First-principles data

| Crystal | Functional | Energy from the start [eV] |
|---|---|---|
| Si: the Si(001) surface with 1 Cl and 2 F added, and 1 Si removed, structure 6180ec | PBEsol | -0.77 |